[r²SCAN+rVV10] C11H14N2O4S (P21): splitting of the top two valence bands = 0.00 eV
[r²SCAN+rVV10] chalcopyrite CdSiSb2: splitting of the top two valence bands = 0.15 eV
[DFT (r2SCAN)] NbMnCoAl (F-43m): splitting of the top two valence bands = 0.00 eV
[DFT (r2SCAN)] KLaF4 (Pnma): splitting of the top two valence bands = 0.00 eV